## bare NiAl (110) substrate, O atom (in C3NiO3; bonded to C; O-C 1.17 Å; one of 2 alike) of reacted Ni(CO)4 (split into C3NiO3 (on Al and Ni) and CO (on Ni)), coverage 1.08 × 10¹⁴ cm⁻²
r²SCAN+rVV10 results
remark: other products may be lower
height z (z = 0 at the top heavy atom of the adsorbate-free surface): 2.8 Å

## bare Rh(111), F atom (bonded to C; F-C 1.38 Å; one of 2 alike) of intact adsorbed hexafluorobutadiene, coverage 1.01 per nm²
r²SCAN+rVV10 results
height z (z = 0 at the top heavy atom of the adsorbate-free surface): 3.0 Å

## clean NiSi(010) slab (Miller indices referred to the Pnma cell with b shortest), O atom (bonded to C, and to Si of the surface; O-C 1.26 Å, O-surface Si 1.81 Å) of intact adsorbed Mo(CO)6, coverage 0.89 × 10¹⁴ cm⁻²
r²SCAN+rVV10 results
remark: the thin slab distorts; the surface is metastable, as it has a lower form; at best metastable, as a reacted form is lower; a bond of the surface opens
height z (z = 0 at the top heavy atom of the adsorbate-free surface): 1.5 Å

## pristine molybdenum (110) substrate, C atom (bonded to 3 F and C; C-F 1.33 to 1.38 Å, C-C 1.50 Å) of intact adsorbed hexafluoroacetylacetone (enol), coverage 0.89 × 10¹⁴ cm⁻²
r²SCAN+rVV10 results
height z (z = 0 at the top heavy atom of the adsorbate-free surface): 3.1 Å

## clean Si(100)-p(2×2) with buckled dimers, C atom (bonded to O and W; C-O 1.14 Å, C-W 2.10 Å; one of 2 alike) of intact adsorbed W(CO)6, coverage 0.85 × 10¹⁴ cm⁻²
r²SCAN+rVV10 results
remark: at best metastable, as a reacted form is lower
height z (z = 0 at the top heavy atom of the adsorbate-free surface): 3.8 Å

## hydroxylated (0001) surface of wurtzite ZnO with 5.6 bridging OH groups per nm², Cl atom (bonded to Mo, and to Zn of the surface; Cl-Mo 2.69 Å, Cl-surface Zn 2.34 Å) of intact adsorbed MoO2Cl2, coverage 0.92 × 10¹⁴ cm⁻²
r²SCAN+rVV10 results
remark: the slab has an unscreened polarization field; partly dissociated, with a bond stretched by over 18%; a bond of the surface opens
height z (z = 0 at the top heavy atom of the adsorbate-free surface): 1.0 Å

## amorphous Al2O3 with 7.2 OH groups/nm², Cl atom (bonded to Sn; Cl-Sn 2.34 Å; one of 2 alike) of intact adsorbed SnCl4, coverage 0.90 × 10¹⁴ cm⁻²
r²SCAN+rVV10 results
remark: one small patch, and a learned potential made the glass; the surface is metastable, as it has a lower form
height z (z = 0 at the top heavy atom of the adsorbate-free surface): 2.3 Å

## CoSi2(111) (bare, Si-Co-Si termination), Cl atom (bonded to Ta; Cl-Ta 2.28 Å; one of 2 alike) of intact adsorbed TaCl5, coverage 0.91 × 10¹⁴ cm⁻²
r²SCAN+rVV10 results
remark: at best metastable, as a reacted form is lower
height z (z = 0 at the top heavy atom of the adsorbate-free surface): 2.7 Å

## pristine copper (111) substrate, C atom (bonded to N and 2 C; C-N 1.36 Å, C-C 1.39 to 1.41 Å) of intact adsorbed benzotriazole, coverage 1.14 × 10¹⁴ cm⁻²
r²SCAN+rVV10 results
height z (z = 0 at the top heavy atom of the adsorbate-free surface): 3.4 Å

## (2×2)-O_hcp/Ru(0001) at θ_O = 0.25, F atom (in C4F5; bonded to C; F-C 1.31 Å) of reacted hexafluorobutadiene (split into F (on Ru) and C4F5 (on O and Ru)), coverage 0.99 × 10¹⁴ cm⁻²
r²SCAN+rVV10 results
remark: other products may be lower
height z (z = 0 at the top heavy atom of the adsorbate-free surface): 2.7 Å

## hydroxylated α-cristobalite SiO2(101) (single silanols, 4.9 OH/nm²), Hf atom (in C6H17HfN2O2; bonded to 2 N and 2 O, and to 2 O of the surface) of the adsorbed product of the step O-Hf(NEtMe)3* + H2O2 → O-Hf(NEtMe)2(OOH)* + HNEtMe (earlier: Hf(NEtMe)4 binds at O-H and loses NEtMe as HNEtMe), coverage 0.61 × 10¹⁴ cm⁻²
r²SCAN+rVV10 results
remark: the product may have lower forms
height z (z = 0 at the top heavy atom of the adsorbate-free surface): 1.3 Å

## hydroxylated monoclinic ZrO2(-111), with 4.5 bridging OH per nm², Zr atom (in C7H12NOZr; bonded to O, N and 5 C, and to 2 O of the surface) of the adsorbed product of the step O-Zr(C5H5)(NMe2)2* + H2O → O-Zr(C5H5)(NMe2)(OH)* + HNMe2 (earlier: ZrCp(NMe2)3 binds at O-H and loses NMe2 as HNMe2), coverage 0.75 per nm²
r²SCAN+rVV10 results
remark: the product may have lower forms
height z (z = 0 at the top heavy atom of the adsorbate-free surface): 1.2 Å

## amorphous InGaZnO4 with 6.9 OH per nm², Cl atom (bonded to Si; Cl-Si 2.14 Å; one of 2 alike) of intact adsorbed SiHCl3, coverage 0.86 per nm²
r²SCAN+rVV10 results
remark: one small patch, and a learned potential made the glass; the surface is metastable, as it has a lower form; at best metastable, as a reacted form is lower; a bond of the surface opens
height z (z = 0 at the top heavy atom of the adsorbate-free surface): -1.0 Å

## non-crystalline Si3N4 functionalized with NH2 at 4.3 groups/nm² and NH at 4.3 groups/nm², Xe atom (no bond to the surface) of reacted XeF2 (split into Xe (with no bond to the surface) and 2 × F (on Si)), coverage 0.86 × 10¹⁴ cm⁻²
r²SCAN+rVV10 results
remark: one small patch, and a learned potential made the glass; the surface is metastable, as it has a lower form; other products may be lower
height z (z = 0 at the top heavy atom of the adsorbate-free surface): 2.3 Å

## surface-hydroxylated m-HfO2(-111) (2.3 OH_t and 2.3 OH_br per nm²), F atom (bonded to Mo; F-Mo 1.83 Å; one of 2 alike) of intact adsorbed MoF6, coverage 0.76 × 10¹⁴ cm⁻²
r²SCAN+rVV10 results
remark: partly dissociated, with a bond stretched by over 18%
height z (z = 0 at the top heavy atom of the adsorbate-free surface): 2.1 Å

## TiN(111), with a full layer of O in the places of the next N, and H on one O in three, Cl atom (bonded to Mo, and to Ti of the surface; Cl-Mo 2.61 Å, Cl-surface Ti 2.39 Å) of intact adsorbed MoOCl4, coverage 1.08 per nm²
r²SCAN+rVV10 results
remark: an idealized termination; a bond of the surface opens
height z (z = 0 at the top heavy atom of the adsorbate-free surface): 2.7 Å

## Si0.5Ge0.5(100)-(2×1):H with one H per dimer atom, O atom (in C4H12HfO4; bonded to C and Hf; O-C 1.40 Å, O-Hf 1.95 Å) of reacted Hf(OMe)4 (inserted into a surface Ge-Si bond), coverage 0.82 × 10¹⁴ cm⁻²
r²SCAN+rVV10 results
remark: one random arrangement of the alloy; other products may be lower
height z (z = 0 at the top heavy atom of the adsorbate-free surface): 3.1 Å

## TiSi2(001) (Strukturbericht C54, clean surface), Ti atom (in Cl3Ti; bonded to 3 Cl, and to 2 Si and 2 Ti of the surface) of reacted TiCl4 (split into Cl3Ti (on Si and Ti) and Cl (on Ti)), coverage 0.64 × 10¹⁴ cm⁻²
r²SCAN+rVV10 results
remark: the thin slab distorts; the surface is metastable, as it has a lower form; other products may be lower
height z (z = 0 at the top heavy atom of the adsorbate-free surface): 2.0 Å

## bare RuAl (110) substrate, W atom (in Cl4W; bonded to 4 Cl, and to 2 Ru and 2 Al of the surface) of reacted WCl6 (split into Cl4W (on Al and Ru) and 2 × Cl (on Al and Ru)), coverage 1.00 × 10¹⁴ cm⁻²
r²SCAN+rVV10 results
remark: other products may be lower
height z (z = 0 at the top heavy atom of the adsorbate-free surface): 2.2 Å

## TiO2(101) (anatase, clean surface), Cl atom (in Cl3MoO; bonded to Mo; Cl-Mo 2.25 Å) of reacted MoOCl4 (split into Cl3MoO (on O and Ti) and Cl (on Ti)), coverage 0.86 × 10¹⁴ cm⁻²
r²SCAN+rVV10 results
remark: other products may be lower
height z (z = 0 at the top heavy atom of the adsorbate-free surface): 2.5 Å

## bare MgO (100) substrate, N atom (bonded to 2 C and Hf, and to Mg of the surface; N-C 1.46 Å, N-Hf 2.07 Å, N-surface Mg 2.42 Å) of intact adsorbed Hf(NMe2)4, coverage 0.71 × 10¹⁴ cm⁻²
r²SCAN+rVV10 results
height z (z = 0 at the top heavy atom of the adsorbate-free surface): 2.4 Å

## bare AlN (10-10) substrate, F atom (bonded to Al of the surface; F-surface Al 1.67 Å; one of 2 alike) of reacted NF3 (split into N (on N) and 3 × F (on Al)), coverage 1.08 × 10¹⁴ cm⁻²
r²SCAN+rVV10 results
remark: other products may be lower
height z (z = 0 at the top heavy atom of the adsorbate-free surface): 1.7 Å

## pristine tungsten (110) substrate, N atom (in C8H22MoN4; bonded to 2 C and Mo, and to W of the surface; N-C 1.44 to 1.46 Å, N-Mo 2.29 Å, N-surface W 2.14 Å; one of 2 alike) of reacted Mo(NMe2)4 (split into C8H22MoN4 (on W) and 2 × H (on W)), coverage 0.88 × 10¹⁴ cm⁻²
r²SCAN+rVV10 results
remark: other products may be lower
height z (z = 0 at the top heavy atom of the adsorbate-free surface): 2.1 Å